With transition-state theory on optB88-vdW//r²SCAN+rVV10, we obtain for the reaction [C4H9S]* + Ru(tmm)(CO)3 → [C4H9S]Ru(tmm)(CO)2* + CO (Ru(tmm)(CO)3 = tricarbonyl(trimethylenemethane)ruthenium) at a full inhibitor layer of butanethiol (bound by BuSH → C4H9S* + ½ H2; 6.1 per nm²), less one molecule per cell, on bare W(110) slab (at a gas pressure of 10 Pa, in a 1.48 nm² simulation cell) (remark: not checked against measurements; from a constrained structure, not a true saddle; the reference layer relaxed to a lower form; the separated products may be too high; the top may be a constrained point on the way into the layer; with estimated vibrations) a log10 of the net rate per site in s⁻¹, ignoring competing reactions (150 °C) of -22.3, a log10 of the net rate per site in s⁻¹, ignoring competing reactions (250 °C) of -18.3 and a log10 of the net rate per site in s⁻¹, ignoring competing reactions (350 °C) of -15.6.

Calculations on the reaction O-H* + Hf(NMe2)4 → O-Hf(NMe2)3* + HNMe2 (Hf(NMe2)4 = tetrakis(dimethylamido)hafnium) at a full inhibitor layer of pinacolborane (bound by HBpin + H* → BC6H12O2* + H2; 3.3 per nm²) on amorphous HfO2 with 6.7 OH per nm² (1.19 nm² cell, gas at 10 Pa) with transition-state theory on ωB97M-V//r²SCAN+rVV10 (remark: not checked against measurements; from a constrained structure, not a true saddle; one patch of a glass that a learned potential made; the final products' energy is unknown; with estimated vibrations) yield a log10 of the net rate per site in s⁻¹, ignoring competing reactions (150 °C) of -69.5, a log10 of the net rate per site in s⁻¹, ignoring competing reactions (250 °C) of -57.2 and a log10 of the net rate per site in s⁻¹, ignoring competing reactions (350 °C) of -48.9.

With transition-state theory on rev-vdW-DF2//r²SCAN+rVV10, we obtain for the reaction O-H* + Ru(tmm)(CO)3 → O-Ru(CO)3(tmm·H)* (Ru(tmm)(CO)3 = tricarbonyl(trimethylenemethane)ruthenium) at a full inhibitor layer of acetylacetone (enol) (bound by Hacac + OH* → C5H7O2* + H2O; 2.5 per nm²) on native-oxide model for ruthenium consisting of a disordered RuO2 layer on Ru(0001) with 3.8 OH per square nanometre (at a gas pressure of 10 Pa, in a 1.57 nm² simulation cell) (remark: not checked against measurements; its electronic state is in doubt; one patch of a glass that a learned potential made; the product can fall back, so it assumes a further step that takes 1 s; with estimated vibrations) a log10 of the net rate per site in s⁻¹, ignoring competing reactions (150 °C) of -21.5, a log10 of the net rate per site in s⁻¹, ignoring competing reactions (250 °C) of -20.1 and a log10 of the net rate per site in s⁻¹, ignoring competing reactions (350 °C) of -19.1.

Calculations on the reaction [C6H5N]H* + MoO2(acac)2 → [C6H5N]MoO2(acac)* + Hacac (MoO2(acac)2 = bis(acetylacetonato)dioxomolybdenum) at a full inhibitor layer of aniline (bound by aniline + OH* → C6H6N* + H2O; 4.5 per nm²), less one molecule per cell, on amorphous Al2O3 with 7.2 OH per nm² (1.11 nm² cell, gas at 10 Pa) with transition-state theory on optB88-vdW//r²SCAN+rVV10 (remark: not checked against measurements; crowded by its periodic images; one patch of a glass that a learned potential made; the slab has a lower form; with estimated vibrations) yield a log10 of the net rate per site in s⁻¹, ignoring competing reactions (150 °C) of -9.7, a log10 of the net rate per site in s⁻¹, ignoring competing reactions (250 °C) of -8.7 and a log10 of the net rate per site in s⁻¹, ignoring competing reactions (350 °C) of -8.0.

With transition-state theory on optB88-vdW//r²SCAN+rVV10, we obtain for the reaction MoO2(acac)2 → MoO2(acac)* + acac* (MoO2(acac)2 = bis(acetylacetonato)dioxomolybdenum) on hydroxylated monoclinic ZrO2(-111), with 4.5 bridging OH per nm² (1.33 nm² cell, gas at 10 Pa) (remark: r2SCAN+rVV10 missed its lab check on sticking probabilities; a lower path may exist; includes a rearrangement of the surface; other bonds change too; the saddle may be that of another motion; with estimated vibrations) a log10 of the net rate per site in s⁻¹, ignoring competing reactions (150 °C) of 4.1, a log10 of the net rate per site in s⁻¹, ignoring competing reactions (250 °C) of 4.1, a log10 of the net rate per site in s⁻¹, ignoring competing reactions (350 °C) of 4.1 and a log10 of the net rate per site in s⁻¹, ignoring competing reactions (450 °C) of 2.6.

With transition-state theory on rev-vdW-DF2//r²SCAN+rVV10, we obtain for the reaction MoO2(acac)* + H2 → (MoO2(acac)·H2)* (with its H-H bond parted) on amorphous WO3 with 4.1 OH per nm² (a model of tungsten's native oxide), carrying the product of MoO2(acac)2 → MoO2(acac)* + acac* (at a gas pressure of 10 Pa, in a 1.46 nm² simulation cell) (remark: not checked against measurements; a spin crossing wasn't calculated; one patch of a glass that a learned potential made; other bonds change too; the path was followed in a higher electronic state; the precursor's own reaction is doubtful; with estimated vibrations) a log10 of the net rate per site in s⁻¹, ignoring competing reactions (150 °C) of -16.0, a log10 of the net rate per site in s⁻¹, ignoring competing reactions (250 °C) of -13.0, a log10 of the net rate per site in s⁻¹, ignoring competing reactions (350 °C) of -12.6 and a log10 of the net rate per site in s⁻¹, ignoring competing reactions (450 °C) of -12.4.

With transition-state theory on r²SCAN+rVV10, we obtain for the reaction [C6H4FN]H* + Ru(EtCp)2 → [C6H4FN]Ru(EtCp)* + EtCpH (Ru(EtCp)2 = bis(ethylcyclopentadienyl)ruthenium) at a full inhibitor layer of FC6H4NH2 (bound by FC6H4NH2 → C6H5NF* + ½ H2; 2.5 per nm²), less one molecule per cell, on bare Ru(0001) slab (at a gas pressure of 10 Pa, in a 1.57 nm² simulation cell) (remark: not checked against measurements; with estimated vibrations) a log10 of the net rate per site in s⁻¹, ignoring competing reactions (150 °C) of -21.0, a log10 of the net rate per site in s⁻¹, ignoring competing reactions (250 °C) of -17.3 and a log10 of the net rate per site in s⁻¹, ignoring competing reactions (350 °C) of -14.7.

With transition-state theory on r²SCAN+rVV10, we obtain for the reaction O-H* + HfCp(NMe2)3 → O-Hf(C5H5)(NMe2)2* + HNMe2 (HfCp(NMe2)3 = (cyclopentadienyl)tris(dimethylamido)hafnium) on low-cristobalite SiO2(101) carrying 4.9 single (non-geminal) silanols per nm² (at a gas pressure of 10 Pa, in a 1.63 nm² simulation cell) (remark: this method missed its lab check on sticking probabilities; a lower path may exist) a log10 of the net rate per site in s⁻¹, ignoring competing reactions (150 °C) of 4.1, a log10 of the net rate per site in s⁻¹, ignoring competing reactions (250 °C) of 4.1, a log10 of the net rate per site in s⁻¹, ignoring competing reactions (350 °C) of 4.0 and a log10 of the net rate per site in s⁻¹, ignoring competing reactions (450 °C) of 3.7.

Calculations on the reaction C6H6N* + H2 → aniline + H* at a full inhibitor layer of aniline (bound by aniline + OH* → C6H6N* + H2O; 2.7 per nm²) on amorphous MoO3 with 4.1 OH/nm² (model of the native oxide on Mo) (at a gas pressure of 10 Pa, in a 1.46 nm² simulation cell) with transition-state theory on rev-vdW-DF2//r²SCAN+rVV10 (remark: r2SCAN+rVV10 missed its lab check on layers' densities and losses; a lower path may exist; a structure isn't fully relaxed; one patch of a glass that a learned potential made) yield a log10 of the net rate per site in s⁻¹, ignoring competing reactions (150 °C) of -19.1, a log10 of the net rate per site in s⁻¹, ignoring competing reactions (250 °C) of -14.9, a log10 of the net rate per site in s⁻¹, ignoring competing reactions (350 °C) of -12.1 and a log10 of the net rate per site in s⁻¹, ignoring competing reactions (450 °C) of -10.1.

Calculations on the reaction GaCl3 → GaCl2* + Cl* at a full inhibitor layer of aniline (bound by aniline → C6H6N* + ½ H2; 4.5 per nm²), less one molecule per cell, on pristine (100) surface of TiN (at a gas pressure of 10 Pa, in a 1.78 nm² simulation cell) with transition-state theory on optB88-vdW//r²SCAN+rVV10 (remark: not checked against measurements; from a constrained structure, not a true saddle; no saddle was found; with estimated vibrations) yield a log10 of the net rate per site in s⁻¹, ignoring competing reactions (150 °C) of 4.3, a log10 of the net rate per site in s⁻¹, ignoring competing reactions (250 °C) of 4.2 and a log10 of the net rate per site in s⁻¹, ignoring competing reactions (350 °C) of 4.2.

With transition-state theory on rev-vdW-DF2//r²SCAN+rVV10, we obtain for the reaction O-[C3H9Si]* + MoCl5 → O-MoCl4* + [C3H9Si]Cl at a full inhibitor layer of (dimethylamino)trimethylsilane (bound by SiMe3(NMe2) + H* → SiC3H9* + C2H7N; 3.3 per nm²), less one molecule per cell, on Si0.5Ge0.5(100), with OH on each dimer's Si and H on its Ge, on alternate sides of the row (1.22 nm² cell, gas at 10 Pa) (remark: not checked against measurements; an electron may have moved between the precursor and the surface; one random arrangement of the alloy; with estimated vibrations) a log10 of the net rate per site in s⁻¹, ignoring competing reactions (250 °C) of -14.0, a log10 of the net rate per site in s⁻¹, ignoring competing reactions (400 °C) of -11.1 and a log10 of the net rate per site in s⁻¹, ignoring competing reactions (550 °C) of -9.2.

With transition-state theory on rev-vdW-DF2//r²SCAN+rVV10, we obtain for the reaction CoCp2 → Co(C5H5)* + C5H5* (CoCp2 = bis(cyclopentadienyl)cobalt) at a full inhibitor layer of butanethiol (bound by BuSH → C4H9S* + ½ H2; 6.1 per nm²) on bare Co(0001) slab (at a gas pressure of 10 Pa, in a 1.47 nm² simulation cell) (remark: not checked against measurements; a surface atom is drawn up, over an unknown barrier; from a constrained structure, not a true saddle; its electronic state is in doubt; the final products' energy is unknown; with estimated vibrations) a log10 of the net rate per site in s⁻¹, ignoring competing reactions (150 °C) of -56.8, a log10 of the net rate per site in s⁻¹, ignoring competing reactions (250 °C) of -46.2 and a log10 of the net rate per site in s⁻¹, ignoring competing reactions (350 °C) of -39.0.